Simulation summary

[B2GP-PLYP-D3(BJ)//ωB97X-D3(BJ)] dissociative attachment (e + Al(OSiH₃) → SiH₃O⁻ + Al, gas phase) (remark: not checked against measurements): thermodynamic threshold (T = 0 K) = 2.78 eV
[HSE06] quartz (SiO₂) [P3₂21, #154], H interstitial adjacent to C on the O site (Hᵢ–C_O), charge 0, spin 1/2, about C1 symmetry, nucleus: Si with 3 O at 1.61 to 1.62 Å and 1 C at 1.80 Å, 1.8 Å from the atom with the most spin, mean of 2 alike: Voronoi spin population of the atom = 0.020 electrons, integrated s spin density inside the atomic PAW sphere = -0.005 electrons, p-orbital spin population in the atom's PAW sphere = -0.004 electrons, integrated d spin density inside the atomic PAW sphere = 0.009 electrons
[r2SCAN on r2SCAN+rVV10 geometries] porous OSG (SiCOH) with CH3/Si = 2/3 (Si₂₇C₁₈O₄₅H₅₄ cell), one Xe atom, at one cell's bottleneck, centred 2.45 Å from the nearest atom of the undisturbed glass, closest contact Xe to H 2.88 Å (remark: not checked against measurements; the glass is a bond-switching model; the top is approximate, as no saddle converged): overall permeation barrier along the optimal minimum-energy path (MEP) through the glass, referenced to the isolated gas species = 0.10 eV, ETS − E_min for diffusion (TS: highest point of the easiest path through the glass, min: lowest-energy site) = 0.20 eV
[r²SCAN] surface V_Si on ZrSi(001) (CrB prototype, Si/Zr termination), ideal cut (remark: not checked against measurements; may depend on the cell's size; uses lower magnetic states in which it wasn't relaxed; this ideal face wouldn't be stable in equilibrium): Vineyard pre-exponential factor of the jump rate along [100] = 37 THz, absolute value of the imaginary vibrational frequency at the transition state, along [100] = 2.5 THz